Within transition-state theory on ωB97M-V//r2SCAN+rVV10, the reaction C5H13O2Si* + H* → C3H8 + C2H6O2Si* at a full inhibitor layer of trimethoxy(propyl)silane (bound by Si(nPr)(OMe)3 + H* → SiC5H13O2* + CH4O; 2.5 per nm²) on a-HfO2 slab with 6.7 surface OH per nm² (surface cell area 1.19 nm²) (remark: r2SCAN+rVV10 missed its lab check on layers' densities and losses; one patch of a glass that a learned potential made; with estimated vibrations) is found to have a 250 °C rate constant in the forward direction, as log10(k/s⁻¹) of -8.2.

The reaction C5H9O2* → C5H9O* + O* at a full inhibitor layer of pivalic acid (bound by tBuCOOH → C5H9O2* + ½ H2; 3.8 per nm²) on bare ruthenium(0001) (surface cell area 1.57 nm²) was studied in transition-state theory on optB88-vdW//r2SCAN+rVV10 (remark: r2SCAN+rVV10 missed its lab check on layers' densities and losses), where its 250 °C rate constant in the forward direction, as log10(k/s⁻¹) equals 4.4.

The reaction C4H7O2* + H* → C3H8 + CO2* at a full inhibitor layer of butanoic acid (bound by nPrCOOH + OH* → C4H7O2* + H2O; 4.5 per nm²) on amorphous Al2O3 with 7.2 OH per nm² (1.11 nm² cell) was studied in transition-state theory on optB88-vdW//r2SCAN+rVV10 (remark: r2SCAN+rVV10 missed its lab check on layers' densities and losses; one patch of a glass that a learned potential made; the slab has a lower form; with estimated vibrations), where its 250 °C rate constant in the forward direction, as log10(k/s⁻¹) equals -9.4.

The reaction C4H9S* → C4H8 + S* + H* at a full inhibitor layer of butanethiol (bound by BuSH + OH* → C4H9S* + H2O; 2.7 per nm²) on a-TiO2 slab with 4.1 surface OH per nm² (surface cell area 1.46 nm²) was studied in transition-state theory on HSE06-D3(BJ)//r2SCAN+rVV10 (remark: r2SCAN+rVV10 missed its lab check on layers' densities and losses; one patch of a glass that a learned potential made; with estimated vibrations), where its 250 °C rate constant in the forward direction, as log10(k/s⁻¹) equals -9.2.